Calculated properties

1. MnCu2Ga in Fm-3m, cubic, Cr_Mn defect, sublattice concentration 1/8: r²SCAN DOS near E_F (about ±0.4 eV) 0.326 states/eV per atom, degree of spin polarisation around E_F -7.94 %, cell spin magnetic moment 30.65 μ_B, maximum site-projected spin moment 3.929 μ_B
2. HfTi2NbN4 in P4mm, neutral Ti vacancy (site 1 of 2), 32-atom cell: optPBE-vdW DOS near E_F (about ±0.4 eV) 0.399 states/eV per atom